* HfMnP [Pnma, orthorhombic]: r²SCAN log-log slope of magnetic moment versus volume 1.67, bulk modulus of elasticity 176 GPa
* Co2B [Fddd]: r²SCAN log-log slope of magnetic moment versus volume 0.81, bulk modulus of elasticity 279 GPa
* CrMn<sub>2</sub>Co [Fm-3m, cubic]: r²SCAN log-log slope of magnetic moment versus volume 0.85, bulk modulus of elasticity 113 GPa
* Sc<sub>3</sub>ZnIn<sub>2</sub> [P4/mmm, tetragonal]: r²SCAN log-log slope of magnetic moment versus volume 0.82, bulk modulus of elasticity 74.3 GPa
* TiNbPd<sub>6</sub> [P4/mmm, tetragonal]: r²SCAN log-log slope of magnetic moment versus volume 1.55, bulk modulus of elasticity 200 GPa
* V<sub>2</sub>NiRh<sub>5</sub> [I4/mmm, tetragonal]: r²SCAN log-log slope of magnetic moment versus volume 7.35, bulk modulus of elasticity 265 GPa
* La<sub>12</sub>Si<sub>5</sub>Bi [Immm, orthorhombic]: r²SCAN log-log slope of magnetic moment versus volume 0.65, bulk modulus of elasticity 45.7 GPa
* Sm<sub>2</sub>Co<sub>15</sub>Ga<sub>2</sub> [R-3m, rhombohedral]: r²SCAN (remark: 4f moments left out) log-log slope of magnetic moment versus volume 0.68, bulk modulus of elasticity 157 GPa
* Fe<sub>7</sub>Sn<sub>8</sub> [P2/m, monoclinic]: r²SCAN log-log slope of magnetic moment versus volume 0.82, bulk modulus of elasticity 84.8 GPa
* VFe<sub>2</sub>Ir [P4/mmm, tetragonal]: r²SCAN log-log slope of magnetic moment versus volume 1.39, bulk modulus of elasticity 193 GPa
* Mn<sub>3</sub>Sn<sub>2</sub>Ge [P6/mmm, hexagonal]: r²SCAN log-log slope of magnetic moment versus volume 0.93, bulk modulus of elasticity 96.3 GPa
* Mn3O5F [C2/m]: r2SCAN+U log-log slope of magnetic moment versus volume 0.49, bulk modulus of elasticity 204 GPa
* Sc<sub>3</sub>InSe [P2<sub>1</sub>/m, monoclinic]: r²SCAN log-log slope of magnetic moment versus volume 0.91, bulk modulus of elasticity 72.3 GPa
* Y<sub>2</sub>MnPdC [P4/mmm, tetragonal]: r²SCAN log-log slope of magnetic moment versus volume 0.89, bulk modulus of elasticity 99.7 GPa
* Y6TiBi2 [P-62m]: r2SCAN+rVV10 log-log slope of magnetic moment versus volume 0.42, bulk modulus of elasticity 55.1 GPa
* V<sub>6</sub>Ge<sub>2</sub>B [P-62m, hexagonal]: r²SCAN log-log slope of magnetic moment versus volume 37.2, bulk modulus of elasticity 167 GPa
* Sc<sub>4</sub>Mg<sub>5</sub>Ag [P4/mmm, tetragonal]: r²SCAN log-log slope of magnetic moment versus volume 1.38, bulk modulus of elasticity 53.3 GPa
* NbVAu [P-1, triclinic]: r²SCAN log-log slope of magnetic moment versus volume 5.88, bulk modulus of elasticity 153 GPa
* YMn2Ga5 [I4/mmm]: r²SCAN log-log slope of magnetic moment versus volume 0.67, bulk modulus of elasticity 82.6 GPa
* Cu<sub>2</sub>NiF<sub>5</sub> [Cmcm, orthorhombic]: r2SCAN+U log-log slope of magnetic moment versus volume 0.04, bulk modulus of elasticity 74.1 GPa
* Fe<sub>5</sub>Co<sub>3</sub> [P4/mmm, tetragonal]: r²SCAN log-log slope of magnetic moment versus volume 0.38, bulk modulus of elasticity 203 GPa
* BaPtAsO6 [P312]: r²SCAN log-log slope of magnetic moment versus volume 0.04, bulk modulus of elasticity 103 GPa
* ScCoNiP2 [I-4m2]: r²SCAN log-log slope of magnetic moment versus volume 1.48, bulk modulus of elasticity 168 GPa
* YZrBi [P4/nmm, tetragonal]: r2SCAN+rVV10 log-log slope of magnetic moment versus volume 2.61, bulk modulus of elasticity 81.4 GPa